r2SCAN run on amorphous InGaZnO4, Zn atom (bonded to 5 O; 3.60 Å from the defect) at an O vacancy holding one H (charge -1; as H on metal; the missing O was bonded to 3 In and 1 Ga; nearest metals Ga at 1.5 Å, Zn at 1.9 Å, Ga at 2.2 Å, Zn at 3.2 Å and Ga at 3.3 Å) (remark: such values missed their lab check; a learned potential made the glass; metals trap two of the electrons, and in HSE06 such forms are almost never as stable as charge +1) finished: quadrupole coupling C_Q of ⁶⁷Zn = 17.7 MHz, field-gradient asymmetry η = 0.31